DFT results

reaction Al(CH3)2(Cp)* → Al(CH3)(Cp)* + CH3* on Al-terminated RuAl(100) / harmonic transition-state theory on optB88-vdW//rev-vdW-DF2 (remark: the same calculation in rev-vdW-DF2 missed its lab check on barriers) / log10 of the forward rate constant in s⁻¹ (200 °C): 4.9 / log10 of the forward rate constant in s⁻¹ (300 °C): 6.3 / log10 of the forward rate constant in s⁻¹ (400 °C): 7.3 / log10 of the backward rate constant in s⁻¹ (300 °C, per site at unit coverages): 6.7 / log10 of the reaction probability per collision from the gas (300 °C): 0.0
gas-phase dissociative ionization e⁻ + SnHMe3 → SnHMe2 + CH3⁺ + 2 e⁻ / r2SCAN-D4//ωB97X-D3(BJ) (remark: not checked against measurements) / thermochemical threshold energy at 0 K: 12.83 eV
gas-phase ion-pair formation e⁻ + Si(iBu)F3 → SiF3⁻ + iBu⁺ (rearranged) + e⁻ / r2SCAN-D4//ωB97X-D3(BJ) (remark: not checked against measurements) / thermochemical threshold energy at 0 K: 8.20 eV
amorphous In-Zn oxide (In:Zn = 1:2), O atom (bonded to 1 In and 3 Zn; 3.96 Å from the defect) at interstitial H (charge +1; as a hydroxyl; nearest metals Zn at 2.3 Å, Zn at 2.4 Å, In at 2.4 Å, Zn at 2.4 Å and In at 2.8 Å) / LAK on r2SCAN geometries (remark: such values missed their lab check; a learned potential made the glass) / quadrupole coupling C_Q of ¹⁷O: -2.35 MHz
moly disilicide, [1-11] step on the (110) surface, C11b structure, unreconstructed, one layer high, from the vicinal (3 2 -1) surface with terraces 9.8 Å wide, second lowest-energy edge termination in PBEsol at midway chemical potentials, whose least coordinated atom is Si with 5 neighbours, with 1 more Si atom per period than the crystal and its terraces would have / DFT (PBEsol) (remark: such dipoles came out smaller than the few measured ones) / step dipole moment per period (positive if it lowers the work function): -0.578 D
bare a-InGaZnO4, Cl atom (bonded to Si, and to Zn of the surface) of intact adsorbed SiMe3Cl, adsorbed at a surface density of 0.86 × 10¹⁴ per cm² / PBEsol ΔSCF on r2SCAN+rVV10 geometries (remark: not checked against measurements; one small patch, and a learned potential made the glass; at best metastable, as a reacted form is lower) / core-level Cl 2p3/2 binding-energy shift (relative to Cl bonded to Si in gaseous SiMe3Cl): 0.74 eV
molybdenum [Im-3m, cubic], vacancy neighboring a substitutional Si atom (Va_Mo–Si_Mo), lowest-energy state along the hop path / DFT (PBEsol) (remark: a rival form or path lies close; this method missed its lab check) / relaxation volume: -9.0 Å³
tantalum monocarbide [Fm-3m, cubic], Ru diffusion via vacancies, on the Ta sublattice, in a pair with one Ta vacancy / r2SCAN meta-GGA (remark: not checked against measurements) / solute-vacancy binding energy (positive if they attract): 0.25 eV
ZnO (space group P63mc) doped with 2.6×10²¹ cm⁻³ La (6.25% of the Zn sublattice), periodic neutral impurities, r2SCAN lattice of the undoped host, spin-orbit coupling neglected / HSE06 on r2SCAN geometries (remark: not checked against measurements) / shift of the valence band edge on doping (aligned at the host's cores): 0.016 eV / spectral weight kept by the valence band edge: 76 % / share of the valence band edge on La: 0.1 % / shift of the conduction band edge on doping (aligned at the host's cores): -0.194 eV / spectral weight kept by the conduction band edge: 87 % / share of the conduction band edge on La: 2.9 %
O vacancy near the amorphous Al2O3/amorphous SiO2 interface, layer: amorphous SiO2, distance from interface 1: 5.9 Å, bonded atoms: 2 Si / HSE06 hybrid DFT (remark: one site in one model) / net spin moment (charge state +1): 1 μB / shortest distance across the vacancy, Si-Si (charge state +1): 4.34 Å / largest Hirshfeld spin of one atom, on Si (charge state +1): 0.67 μB
Ge(100)-(2×1) surface made up of H–Ge–Ge–OH dimers with all OH groups on one side of the row, band of the Si-O stretch of O bonded to Ge and Si (mixed with the Ge-O stretch of O bonded to Ge and Si; one mode per cell) at the reacting site after the step O-H* + SiMe3(NMe2) → O-SiMe3* + HNMe2, slab model with a cell area of 1.3 nm² / r2SCAN+rVV10 (remark: the product may have lower forms) / mean length of the stretching bonds: 1.665 Å / Cartesian force constant between the bond's two atoms (along the bond): 20.1 eV/Å² / share of the named motion in the band: 54 %
scandium-doped wurtzite GaN (50% of cation sites), (0001) film, ε_xx = ε_yy = -2%, single SQS cell (Ga24Sc24N48), single ferroelectric domain / DFT-LDA (remark: not checked against measurements) / elastic constant C11: 277 GPa / elastic constant C12: 162 GPa / elastic constant C13: 141 GPa / elastic constant C33: 192 GPa / elastic constant C44: 68 GPa
NiAl [Pm-3m], neutral Ni vacancy / PBEsol on r2SCAN geometries (remark: not checked against measurements) / formation energy (against bulk Ni): 1.12 eV
reaction Cu(dmap)2* → Cu(CH3N(CH3)CH2C(CH3)O)(dmap)* + H* on Al-terminated θ-CuAl2(001) precovered with 1.1 dmap per nm², 1.83 nm² cell, dmap: 1-dimethylamino-2-propoxide / harmonic transition-state theory on rev-vdW-DF2 (remark: this method missed its lab check on clean surfaces' barriers; the surface itself rearranges; may be too fast, as any rise to the separated fragments isn't counted) / log10 of the forward rate constant in s⁻¹ (200 °C): -0.8 / log10 of the forward rate constant in s⁻¹ (300 °C): 1.7 / log10 of the forward rate constant in s⁻¹ (400 °C): 3.5 / log10 of the reaction probability per collision from the gas (300 °C, if the layer doesn't block it): 0.0
gas-phase DI channel e⁻ + ZrHCl2 → 2e⁻ + ZrHCl⁺ + Cl / B2GP-PLYP-D3(BJ)//ωB97X-D3(BJ) (remark: not checked against measurements) / thermochemical threshold energy at 0 K: 12.40 eV
amorphous Al2O3 film on amorphous InGaZnO4, O atom (bonded to 3 Al at 1.73 to 1.93 Å; 2.2 Å from the defect's centre; 2.3 Å into the amorphous Al2O3 from the interface) at an O vacancy (charge +2; 0.4 Å into the amorphous Al2O3 from the interface) in a stack / r2SCAN ΔSCF on HSE06 geometries (remark: atoms' shifts narrowly missed their lab check; one small model of the interface; includes a wider rearrangement of the stack; atoms move off their sites) / core-level O 1s binding-energy shift (relative to the same atom without the defect): 0.82 eV
gas-phase reaction GaMe2(vinyl) → GaHMe2 + C2H2 / ωB97M-V//PBE0-D3(BJ) (remark: not checked against measurements) / activation enthalpy at 298 K (one step): 214.4 kJ/mol / Gibbs energy of activation at 298 K and 1 bar (one step): 219 kJ/mol / Gibbs energy of activation at 500 K and 1 bar (one step): 220 kJ/mol / Gibbs energy of activation at 700 K and 1 bar (one step): 220 kJ/mol
bare α-Al2O3(0001), surface O atom (bonded to H and 3 Al; 0.1 Å below the adsorbate-free surface's top heavy atom) beside reacted HI (split into I (on Al) and H (on O)), coverage 0.73 per nm² / HSE06 ΔSCF on r2SCAN+rVV10 geometries (remark: its lab check passed, but had no case like this; other products may be lower) / core-level O 1s binding energy (from the vacuum level of the adsorbate-free surface, calibrated to one measured line): 537.82 eV / core-level O 1s binding-energy shift (relative to the substrate's own line): 2.59 eV
the gas-phase ion-pair formation e⁻ + Zn(allyl)Me → ZnMe⁺ + allyl⁻ + e⁻ / PBE0-D3(BJ)//ωB97X-D3(BJ) (remark: not checked against measurements) / thermochemical threshold energy at 0 K: 9.22 eV
CH3N(CH2)CH2CH2N(CH3)CH3 adsorbed on the Ni/Si termination of NiSi(111) / optB88-vdW//rev-vdW-DF2 (remark: the same calculation in rev-vdW-DF2 missed its lab check) / formation energy (against CH4(g), NH3(g) and H2(g)): 4.18 eV
gaseous TeH(OMe), name: hydrido(methoxo)tellurium / ωB97M-V//ωB97X-D3(BJ) / Te 5p share of the extra electron's orbital in the relaxed anion: 65 % / O 2p share of the extra electron's orbital in the relaxed anion: 23 % / share of the extra electron's orbital in the relaxed anion that lies outside the free atoms' occupied shells: 4 % / root-mean-square radius of the extra electron's orbital in the relaxed anion: 2.1 Å
the gas-phase dissociative electron attachment e⁻ + SnMe3(OH) → SnMe2(OH) + CH3⁻ / r2SCAN-D4//ωB97X-D3(BJ) (remark: not checked against measurements) / thermochemical threshold energy at 0 K: 2.75 eV
gas-phase abstraction Ru(Me-amd)2(CO)2 + H → Ru(CH3NC(CH2)NCH3)(Me-amd)(CO)2 + H2, Me-amd: N,N'-dimethylacetamidinate / ωB97X-D3(BJ) / activation entropy at 298 K and 1 bar (from separated reactants, doublet path): -102.9 J/(mol K) / zero-point contribution to the activation enthalpy (from separated reactants, doublet path): -6.3 kJ/mol
substitutional Ir on the Al site at the 52.2° Σ75 (3 -4 0)/(2 -11 10) asymmetric grain boundary in CsCl-type IrAl, lowest-energy of the configurations sampled, 5.95 antisite atoms nm⁻² / r2SCAN + Landauer transport (remark: this method missed its lab check on pure metals' clean boundaries; may not be converged) / specific resistance: 9.20 fΩ m² / mean electron reflection probability (incident from the (3 -4 0) grain): 73.8 % / mean electron reflection probability (incident from the (2 -11 10) grain): 74.1 % / Landauer conductance per area: 0.08043 ×10¹⁵ S/m²